DFT-r2SCAN predicts that N in place of O close to the boundary between an amorphous Al2O3 film and the underlying bixbyite-structure In2O3(001) (site in bixbyite In2O3, depth 0.1 Å, origin at interface 1) (remark: one site in one model; shallow levels aren't counted; includes a wider rearrangement of the stack) has a q_stable (EF = E_VBM of bixbyite In2O3) of 3 e and a thermodynamically stable charge state q at EF = Ec of bixbyite In2O3 of -1 e.